Compound & Symmetry & Case & Functional & Result \\
\hline
SrIr3Sn2 & P6/mmm & Ir-193 Mossbauer data & r²SCAN & electric quadrupole splitting at the iridium nucleus 1.25 mm/s; EFG Vzz (Ir) 8.10 ×10²¹ V/m²; EFG asymmetry parameter η at the Ir site 0.07 \\
Cu2SnO3 & Imm2 & - & HSE06+SOC & relaxation-time-normalized electrical conductivity of the undoped crystal parallel to the a axis at room temperature 15 ×10¹⁸ per Ω m s; relaxation-time-normalized electrical conductivity of the undoped crystal parallel to the a axis at 600 K 19 ×10¹⁸ per Ω m s; relaxation-time-normalized electrical conductivity of the undoped crystal parallel to the a axis at 900 K 24 ×10¹⁸ per Ω m s; ratio of b-axis electrical conductivity to relaxation time at room temperature without doping 4.1 ×10¹⁸ per Ω m s; ratio of b-axis electrical conductivity to relaxation time at 600 K without doping 6.7 ×10¹⁸ per Ω m s; ratio of b-axis electrical conductivity to relaxation time at 900 K without doping 9.5 ×10¹⁸ per Ω m s \\
AuInS2 & Pccm & - & r2SCAN+rVV10 & EFG Vzz (Au) -51.0 ×10²¹ V/m²; EFG asymmetry parameter η at the Au site 0.02; magnitude of the Au quadrupole coupling constant 674 MHz; highest Au NQR frequency 337 MHz \\
Ti2FeAl2 & I41/amd & - & r2SCAN+SOC & magnetocrystalline anisotropy K -0.011 MJ/m³; E_MCA -0.0052 meV per magnetic atom \\